Simulation summary

Crystal & Space group & Method & Result \\
\hline
Ge$_2$IrPd & Pmn2$_1$ & DFT (r2SCAN) & worst-axis ρ$_{0λ}$ 60.8 ×10⁻¹⁶ Ω m² \\
InNbS$_2$ & P$\bar{6}$m2 & DFT (r2SCAN) & worst-axis ρ$_{0λ}$ 37.6 ×10⁻¹⁶ Ω m² \\
NbNi$_9$Y$_2$ & P4/mmm & DFT (r2SCAN) & worst-axis ρ$_{0λ}$ 34.8 ×10⁻¹⁶ Ω m² \\
Mo2S3 & P21/m & DFT (r2SCAN) & worst-axis ρ$_{0λ}$ 154 ×10⁻¹⁶ Ω m²; spin polarisation of the current 5 % \\